First-principles data

compound & symmetry & case & functional & remark & result \\
\hline
hexagonal As1 N2 Sb1 V4 & P$\bar{6}$m2, no. 187 & cell parameters taken from Ti$_{4}$N$_{2}$AsSb & r²SCAN & - & density of electronic states g(E) within roughly 0.2 eV on either side of the Fermi level 1.004 states/eV per atom \\
hexagonal Au1 Ga3 Sr2 & P$\bar{6}$m2, no. 187 & - & GGA-PBEsol & - & density of electronic states g(E) within roughly 0.2 eV on either side of the Fermi level 0.607 states/eV per atom; direction-averaged Drude plasma frequency 4.559 eV; in-plane Drude plasma frequency 4.505 eV; c-axis unscreened plasma energy 4.666 eV; direction-averaged resistivity scaling figure of merit (ρ$_{0λ}$) 14.65 10⁻¹⁶ Ω m²; resistivity–mean free path product in the basal plane 15.32 10⁻¹⁶ Ω m² \\
tetragonal Cr1 O4 Pb2 & I4/mmm, no. 139 & - & r²SCAN & - & density of electronic states g(E) within roughly 0.2 eV on either side of the Fermi level 0.372 states/eV per atom; spin polarization near the Fermi level 99.77 %; largest local magnetic moment (spin contribution) 1.950 Bohr magnetons \\
orthorhombic Au1 In1 Ni1 Pd1 & Pmmm, no. 47 & - & rev-vdW-DF2 & - & density of electronic states g(E) within roughly 0.2 eV on either side of the Fermi level 0.272 states/eV per atom \\
YAu & Cmcm & - & WC & - & density of electronic states g(E) within roughly 0.2 eV on either side of the Fermi level 0.734 states/eV per atom; average Fermi velocity 3.700 10⁵ m/s \\
tetragonal Lu3 Mg1 Y2 & P4/mmm, no. 123 & - & AM05+U & - & density of electronic states g(E) within roughly 0.2 eV on either side of the Fermi level 1.348 states/eV per atom \\
TaMo7 & P4/mmm & - & r²SCAN+D3(BJ)+SOC & doubtful & density of electronic states g(E) within roughly 0.2 eV on either side of the Fermi level 0.464 states/eV per atom \\
MoCo & P4/mmm & - & HSE06 & - & density of electronic states g(E) within roughly 0.2 eV on either side of the Fermi level 0.399 states/eV per atom; average Fermi velocity 8.610 10⁵ m/s \\